Simulation summary

- TaPt6Sb (P21/m): DFT-r2SCAN current spin polarization P (majority minus minority) 0.0 %, minimum directional plasma frequency 1.82 eV, largest plasma energy ħω_p along any direction 3.82 eV, ρλ figure of merit 22.7 10⁻¹⁶ Ω m², minimum ρλ over the transport axes 12.7 10⁻¹⁶ Ω m², (ρλ)_max (worst axis) 46.0 10⁻¹⁶ Ω m²
- Na2ThTi3O9 (P21/c): DFT-r2SCAN high-frequency dielectric constant ε_∞ 5.61, minimum optical vibrational frequency 58 cm-1, wavenumber of the highest vibrational mode at the Brillouin zone center with TO–LO splitting 858 cm-1, largest principal Born effective charge of Ti 8.36 e, refractive index for light polarised along the slowest principal axis 2.39
- CaMgTl2 (Fm-3m): DFT-PBEsol net magnetic moment μ 0.00 μB/atom
- Ru2AlSi (Fm-3m): anisotropic Eliashberg theory in PBEsol superconducting transition temperature from anisotropic Eliashberg theory 0.7 K
- PbMg2SnO6 (R3): DFT-HSE06 computed minimum direct energy gap 3.38 eV, crystal density 6.71 g/cm3, energy relative to the most stable decomposition products 21 meV atom⁻¹
- SnMoO4 (P2_13): DFT-HSE06 computed minimum direct energy gap 3.96 eV
- SrCd2O3 (R3m): DFT-r2SCAN formation enthalpy -1.74 eV per atom
- La3BS6 (Cmc21): DFT-r2SCAN crystal density 4.15 g/cm3, energy relative to the most stable decomposition products 78 meV atom⁻¹, cohesive energy 5.53 eV per atom